Simulation summary

LuPdGe (Imm2, No. 44), r2SCAN-optimized geometry with lattice parameters a < c < b / PBEsol + Boltzmann transport with a constant mean free path (remark: the same calculation in r2SCAN missed its lab check; so anisotropic that a polycrystal's value can lie far from the mean) / 295 K ordinary Hall coeff. (low field, B along a, − for electrons, + for holes): 1.57 ×10⁻¹⁰ m³/C / initial slope dρ_H/dB of the ordinary Hall resistivity for B ∥ b at 295 K (negative if electron-like): 6.12 ×10⁻¹⁰ m³/C / low-field ordinary Hall coeff. (295 K, B ∥ c, n-type negative): 4.24 ×10⁻¹⁰ m³/C / direction-averaged ordinary low-field Hall coefficient RH at 295 K (negative for electrons): 3.98 ×10⁻¹⁰ m³/C
La₃Rh₄Ge₄ (Immm, No. 71), relaxed using the r2SCAN functional, a the shortest axis and c the longest / r2SCAN + spin-orbit coupling + Boltzmann transport with a constant mean free path (remark: the same calculation in r2SCAN missed its lab check; so anisotropic that a polycrystal's value can lie far from the mean) / 295 K ordinary Hall coeff. (low field, B along a, − for electrons, + for holes): 9.16 ×10⁻¹⁰ m³/C / initial slope dρ_H/dB of the ordinary Hall resistivity for B ∥ b at 295 K (negative if electron-like): 0.426 ×10⁻¹⁰ m³/C / low-field ordinary Hall coeff. (295 K, B ∥ c, n-type negative): -3.48 ×10⁻¹⁰ m³/C / direction-averaged ordinary low-field Hall coefficient RH at 295 K (negative for electrons): 2.04 ×10⁻¹⁰ m³/C
Ta₂NiSe₇ (C2/m, No. 12), r²SCAN geometry, b < a < c setting / r2SCAN + Boltzmann transport with a constant mean free path (remark: this method missed its lab check; without dispersion, so weakly bound layers or chains may lie too far apart; so anisotropic that a polycrystal's value can lie far from the mean) / direction-averaged ordinary low-field Hall coefficient RH at 295 K (negative for electrons): 40.6 ×10⁻¹⁰ m³/C